## Pt2ZnSi2 (space group C2/m), (110) surface, 16.5 Å film
PBEsol results
work function φ: 4.88 eV